DFT results

## parallel bilayer of PtSe2 on HfSe2 in AbC CaB stacking, stacking order: bottom → top, anions: uppercase, in-plane lattices: strained to match
rev-vdW-DF2 results
remark: not checked against measurements; sensitive to the choice of valence shells
E_rel (reference: AbC AbC stacking): 99.97 meV per unit cell
spacing of the atomic planes bounding the van der Waals gap: 3.651 angstrom

## parallel bilayer of PtSe2 on SnS2 in AbC CaB stacking, stacking order: bottom → top, anions: uppercase, in-plane lattices: strained to match
DFT (LDA) results
remark: not checked against measurements
E_rel (reference: AbC AbC stacking): 105.78 meV per unit cell
spacing of the atomic planes bounding the van der Waals gap: 3.655 angstrom
electrostatic potential jump from the vacuum below to the vacuum above: -48.5 mV

## parallel bilayer of SnS2 on HfS2 with its upper layer shifted 1/6 of the cell's long diagonal from AbC CaB stacking, sites lettered from the bottom, anions in capitals, strained to a common lattice, AbC AbC is at 1/3
r²SCAN+rVV10 results
remark: not checked against measurements
E_rel (reference: AbC AbC stacking): 45.82 meV per unit cell
spacing of the atomic planes bounding the van der Waals gap: 3.410 angstrom
electrostatic potential jump from the vacuum below to the vacuum above: 49.9 mV

## a parallel bilayer of SnSe2 on ZrSe2 in AbC CaB stacking, sites lettered from the bottom, anions in capitals, strained to a common lattice
optB86b-vdW results
remark: not checked against measurements; sensitive to the choice of valence shells
E_rel (reference: AbC AbC stacking): 90.40 meV per unit cell
spacing of the atomic planes bounding the van der Waals gap: 3.632 angstrom

## parallel heterobilayer of HfS2 on ZrS2 with AbC BcA stacking, stacking order: bottom → top, anions: uppercase, in-plane lattices: strained to match
DFT (LDA) results
remark: not checked against measurements
E_rel (reference: AbC AbC stacking): 38.95 meV per unit cell
spacing of the atomic planes bounding the van der Waals gap: 2.970 angstrom
electrostatic potential jump from the vacuum below to the vacuum above: 18.7 mV
rigid-layer shear mode frequency: 8.3 cm^-1
interlayer breathing mode of rigid layers: 35.0 cm^-1

## parallel heterobilayer of PtSe2 on HfS2 with AbC BcA stacking, stacking order: bottom → top, anions: uppercase, in-plane lattices: strained to match
HSE06-D3(BJ) on r²SCAN+rVV10 geometries results
remark: not checked against measurements; sensitive to the layer spacing, which this method didn't relax
E_rel (reference: AbC AbC stacking): 24.63 meV per unit cell

## a parallel bilayer of PtSe2 on ZrS2 with its upper layer shifted 5/6 of the cell's long diagonal from AbC CaB stacking, sites lettered from the bottom, anions in capitals, strained to a common lattice, AbC AbC is at 1/3
r²SCAN+rVV10 results
remark: not checked against measurements
E_rel (reference: AbC AbC stacking): 56.50 meV per unit cell
spacing of the atomic planes bounding the van der Waals gap: 3.423 angstrom
electrostatic potential jump from the vacuum below to the vacuum above: 102.2 mV